At the r²SCAN+SOC level, Nb2Hf2GeSi (P4mm) (on the lattice of Nb2Ti2GeSi) shows a D(E) averaged from about 0.2 eV below to about 0.2 eV above E_F of 0.540 states/eV per atom.